Computed values

PBE0-D3(BJ)//ωB97X-D3(BJ) predicts that the gas-phase dissociative ionization e⁻ + BCl(NMe3) → BCl⁺ + NMe3 + 2 e⁻ (remark: not checked against measurements) has a thermochemical threshold at 0 K of 10.33 eV.

ωB97M-V//ωB97X-D3(BJ) gives the gas-phase dissociative ionization e⁻ + SiF(NMe2)2 → SiF(NMe2)⁺ + NMe2 + 2 e⁻ (remark: not checked against measurements) a thermochemical threshold at 0 K of 10.68 eV.

PBE0-D3(BJ)//ωB97X-D3(BJ) gives the gas-phase ion-pair formation e⁻ + Ir(hfac)(C2H4)2 → Ir(hfac)(C2H4)⁻ + C2H4⁺ + e⁻ (hfac: hexafluoroacetylacetonato) (remark: not checked against measurements) a thermochemical threshold at 0 K of 10.61 eV.

PBE0-D3(BJ)//ωB97X-D3(BJ) gives formation of the CHFCHCF2⁺ fragment ion via e⁻ + CF3CH=CHF → CHFCHCF2⁺ + F + 2e⁻ in the gas phase (parent molecule: (E)-1,3,3,3-tetrafluoropropene) a thermochemical threshold at 0 K of 12.35 eV.

B2GP-PLYP-D3(BJ)//ωB97X-D3(BJ) gives electron-impact ion-pair formation from gas-phase RuI2(CO)4 giving RuI(CO)4⁺ and I⁻ (remark: not checked against measurements) a thermochemical threshold at 0 K of 6.85 eV.

PBE0-D3(BJ)//ωB97X-D3(BJ) predicts that the gas-phase dissociative electron attachment e⁻ + TaMeCl4 → TaCl4 + CH3⁻ (remark: not checked against measurements) has a thermochemical threshold at 0 K of 2.39 eV.

B2GP-PLYP-D3(BJ)//ωB97X-D3(BJ) gives the reaction SiF3(O2CH)(g) + e⁻ → SiF2(O2CH)⁻(g, rearranged) + F(g) (remark: not checked against measurements) a thermochemical threshold at 0 K of 4.32 eV.

r2SCAN-D4//ωB97X-D3(BJ) gives the gas-phase dissociative ionization e⁻ + HfI(NMe2)2 → Hf(NMe2)2⁺ + I + 2 e⁻ (remark: not checked against measurements) a thermochemical threshold at 0 K of 9.56 eV.

B2GP-PLYP-D3(BJ)//ωB97X-D3(BJ) predicts that the gas-phase dissociative ionization e⁻ + Ti(vinyl)Cl3 → TiCl3 + C2H3⁺ + 2 e⁻ (remark: not checked against measurements) has a thermochemical threshold at 0 K of 11.31 eV.

PBE0-D3(BJ)//ωB97X-D3(BJ) gives the gas-phase dissociative ionization e⁻ + GaH(OMe) → Ga(OMe) + H⁺ + 2 e⁻ (remark: not checked against measurements) a thermochemical threshold at 0 K of 14.68 eV.

PBE0-D3(BJ)//ωB97X-D3(BJ) gives the gas-phase dissociative electron attachment e⁻ + Si(NMe2)(OMe)3 → Si(OMe)3 + NMe2⁻ (remark: not checked against measurements) a thermochemical threshold at 0 K of 3.76 eV.

B2GP-PLYP-D3(BJ)//ωB97X-D3(BJ) gives the gas-phase dissociative ionization e⁻ + Ru(EtCp)Et(CO)2 → RuEt(CO)2⁺ + EtCp + 2 e⁻ (remark: not checked against measurements) a thermochemical threshold at 0 K of 11.18 eV.